Q: What does optB88-vdW give for Pb2AlNbO6 in Fm-3m, cubic?
A: The directional harmonic mean hole mass ⟨1/mh*⟩⁻¹ is 0.440 m_0.